Simulation summary

| compound | case | theory | remark | result |
|---|---|---|---|---|
| clean copper (111) surface | reaction [C3H7O]* + Ru(EtCp)2 → EtCp* + [C3H7O]Ru(EtCp) (Ru(EtCp)2 = bis(ethylcyclopentadienyl)ruthenium) at a full inhibitor layer of isopropanol (bound by iPrOH → C3H7O* + ½ H2; 3.4 per nm²), less one molecule per cell,, 1.48 nm² of surface per supercell | rev-vdW-DF2//r2SCAN+rVV10 | not checked against measurements; a lower path may exist; an inhibitor lifts off the surface, over an unknown barrier; from a constrained structure, not a true saddle; the true top may be higher | E$_{TS}$ − E(separated reactants) 2.41 eV; barrier height measured from the adsorbed state 3.24 eV |
| clean ruthenium (0001) surface | reaction Ru(acac)3 → C15H20O6Ru* + H* (by C-H scission; Ru(acac)3 = tris(acetylacetonato)ruthenium) at a full inhibitor layer of butanethiol (bound by BuSH → C4H9S* + ½ H2; 5.7 per nm²), less one molecule per cell,, 1.57 nm² of surface per supercell | rev-vdW-DF2//r2SCAN+rVV10 | not checked against measurements | E$_{TS}$ − E(separated reactants) 1.08 eV; barrier height measured from the adsorbed state 1.89 eV; transition-state destabilization by the inhibitor (positive if raised), inhibited minus uninhibited surface at their respective best sites 3.97 eV |
| bare TiN(100) | reaction [C4H9S]* + WF6 → F* + [C4H9S]WF5 at a full inhibitor layer of butanethiol (bound by BuSH → C4H9S* + ½ H2; 5.6 per nm²), less one molecule per cell,, 1.78 nm² cell | optB88-vdW//r2SCAN+rVV10 | not checked against measurements; the reference layer relaxed to a lower form; the top may be a constrained point on the way into the layer | E$_{TS}$ − E(separated reactants) 0.03 eV |
| Mo(110), with half a layer of O in threefold hollows (2×1) | reaction [C6H5N]H* + Ru(EtCp)2 → [C6H5N]Ru(EtCp)* + EtCpH (Ru(EtCp)2 = bis(ethylcyclopentadienyl)ruthenium) at a full inhibitor layer of aniline (bound by aniline → C6H6N* + ½ H2; 3.9 per nm²), less one molecule per cell,, 1.82 nm² cell | optB88-vdW//r2SCAN+rVV10 | not checked against measurements; from a constrained structure, not a true saddle | E$_{TS}$ − E(separated reactants) 3.67 eV; barrier height measured from the adsorbed state 4.65 eV |
| clean tungsten (110) surface | reaction [C4H9S]* + MoCl5 → Cl* + [C4H9S]MoCl4 at a full inhibitor layer of butanethiol (bound by BuSH → C4H9S* + ½ H2; 6.1 per nm²), 1.48 nm² of surface per supercell | optB88-vdW//r2SCAN+rVV10 | not checked against measurements; the top may be a constrained point on the way into the layer | E$_{TS}$ − E(separated reactants) 1.98 eV |
| amorphous SiO2 with 4.1 OH per nm² | reaction Mo(MeCp)(CO)2(NO) → Mo(MeCp)(CO)(NO)* + CO (Mo(MeCp)(CO)2(NO) = dicarbonyl(methylcyclopentadienyl)(nitrosyl)molybdenum) at a full inhibitor layer of bis(dimethylamino)dimethylsilane (bound by SiMe2(NMe2)2 + H* → SiC4H12N* + C2H7N; 2.1 per nm²), 1.45 nm² cell | ωB97M-V//r2SCAN+rVV10 | not checked against measurements; an unconfirmed saddle; one patch of a glass that a learned potential made; the slab has a lower form | E$_{TS}$ − E(separated reactants) 0.98 eV; barrier height measured from the adsorbed state 1.83 eV; transition-state destabilization by the inhibitor (positive if raised), inhibited minus uninhibited surface at their respective best sites 0.47 eV |
| OH-covered m-HfO$_2$($\bar{1}$11) (terminal hydroxyls: 2.3 nm⁻², bridging hydroxyls: 2.3 nm⁻²) | reaction O-[C3H9Si]* + MoO2Cl2 → O-MoO2Cl* + [C3H9Si]Cl at a full inhibitor layer of (dimethylamino)trimethylsilane (bound by SiMe3(NMe2) + H* → SiC3H9* + C2H7N; 3.1 per nm²), 1.31 nm² of surface per supercell | HSE06-D3(BJ)//r2SCAN+rVV10 | not checked against measurements; an unconfirmed saddle | E$_{TS}$ − E(separated reactants) 0.33 eV; barrier height measured from the adsorbed state 0.85 eV |
| a-Si$_3$N$_4$ slab terminated by NH$_2$ (4.3 nm⁻²) and NH (4.3 nm⁻²) | reaction Ru(tmm)(CO)3 → Ru(tmm)(CO)2* + CO (Ru(tmm)(CO)3 = tricarbonyl(trimethylenemethane)ruthenium) at a full inhibitor layer of pinacolborane (bound by HBpin + H* → BC6H12O2* + H2; 1.7 per nm²), less one molecule per cell,, 1.16 nm² of surface per supercell | rev-vdW-DF2//r2SCAN+rVV10 | not checked against measurements; an unconfirmed saddle; its edge-sharing tetrahedra may be unusually reactive; one patch of a glass that a learned potential made; the slab has a lower form | E$_{TS}$ − E(separated reactants) 0.97 eV; barrier height measured from the adsorbed state 1.63 eV; transition-state destabilization by the inhibitor (positive if raised), inhibited minus uninhibited surface at their respective best sites -0.02 eV |
| wurtzite CoO(0001) with 5.7 bridging OH per nm² (a model of cobalt's native oxide) | reaction Mo(C6H6)2 → Mo(C6H6)* + C6H6, 1.40 nm² cell | HSE06-D3(BJ)//r2SCAN+rVV10 | r2SCAN+rVV10 missed its lab check on barriers; a lower path may exist; a structure isn't fully relaxed | E$_{TS}$ − E(separated reactants) 0.31 eV |
| amorphous Al$_2$O$_3$ with 7.2 OH per 100 Å² of surface | reaction [C6H5FN]* + MoCl5 → Cl* + [C6H5FN]MoCl4 at a full inhibitor layer of FC6H4NH2 (bound by FC6H4NH2 + OH* → C6H5NF* + H2O; 3.6 per nm²), 1.11 nm² of surface per supercell | r2SCAN+rVV10 | not checked against measurements; from a constrained structure, not a true saddle; one patch of a glass that a learned potential made; the constraint may raise the top; the slab has a lower form | E$_{TS}$ − E(separated reactants) 0.44 eV |